## Hf on Ga's site with added H near the interface of amorphous Al2O3 on amorphous InGaZnO4, 3.8 Å into the amorphous InGaZnO4 from interface 1
r2SCAN results
remark: one site in one model; this method missed its lab check
O-H bond length, charge state +2: 0.977 Å
O-H stretch harmonic vibrational frequency in the +2 charge state: 3481 1/cm
O-H stretching-mode wavenumber including anharmonicity, charge state +2: 3226 1/cm
harmonic O-D stretching-mode wavenumber in the +2 charge state: 2534 1/cm
ν$_{anh}$(O-D), charge +2: 2400 1/cm

## V_O + 2 H near the a-Al$_2$O$_3$/a-InGa$_3$Zn$_2$O$_8$ interface, 5.2 Å into the amorphous Al2O3 from interface 1
r2SCAN results
remark: one site in one model; the passivant doesn't stay bonded at the defect; this method missed its lab check
O-H bond length, charge state +4: 0.969 Å
O-H stretch harmonic vibrational frequency in the +4 charge state: 3706 1/cm
O-H stretching-mode wavenumber including anharmonicity, charge state +4: 3534 1/cm
harmonic O-D stretching-mode wavenumber in the +4 charge state: 2698 1/cm
ν$_{anh}$(O-D), charge +4: 2606 1/cm

## O vacancy with added H near the amorphous SiO$_2$/amorphous InGaZnO$_4$ interface (model 2), 2.3 Å into the amorphous InGaZnO4 from interface 1
r2SCAN results
remark: one site in one model; the passivant doesn't stay bonded at the defect; this method missed its lab check
O-H bond length, charge state +3: 0.973 Å
O-H stretch harmonic vibrational frequency in the +3 charge state: 3593 1/cm
O-H stretching-mode wavenumber including anharmonicity, charge state +3: 3380 1/cm
harmonic O-D stretching-mode wavenumber in the +3 charge state: 2616 1/cm
ν$_{anh}$(O-D), charge +3: 2503 1/cm